a single Ni adatom on the Pd(111) surface was studied in transition-state theory on PBEsol (remark: the same calculation in r2SCAN+rVV10 missed its lab check on barriers; only a scale, as the barrier is under 3 kT), where its rate per path of hopping in the easiest direction (400 °C) equals 2.3e+11 s⁻¹.
a single Co adatom on the Cu(100) surface whose outermost layer is one-quarter Au was studied in transition-state theory on RPBE with r2SCAN+rVV10's prefactor (remark: not checked against measurements; the added element's arrangement is assumed), where its rate per path of hopping in the easiest direction (25 °C) equals 270 s⁻¹, its rate per path of hopping in the easiest direction (100 °C) equals 30000 s⁻¹, its rate per path of hopping in the easiest direction (250 °C) equals 6.2e+06 s⁻¹ and its rate per path of hopping in the easiest direction (400 °C) equals 1.2e+08 s⁻¹.